Computed values

compound  space group  case  theory  electron work function [eV]  measured
TiVSi4  F222  (110) surface, 6.1 Å film  revPBE  4.1  -
Ti2Te2P  R-3m  sheet, 2 layers  optB88-vdW  5.1  -
rock-salt VC  Fm-3m  (001) surface, 12.5 Å film  PBE  4.2  VC (Fm-3m): work function 3.85 eV (298 K)
(010) HfTiMo₂C₄ surface  C2/m  7.8 Å thick film  PBE  3.9  -
(110) Li₂CaSi surface  P4/mmm  7.5 Å thick film  PW91  3.1  -
NiAl  -  (110) film, about 8 Å thick  PBE  4.7  -
LuB2  -  (11-20) film, about 10 Å thick, with Zr for the outermost Lu  PBEsol  3.9  -
SrSnP  -  (100) thin film, approximately 9 Å thick, indexed in the ordered unit cell, with Bi on the outermost Sn sites  PBEsol  3.7  -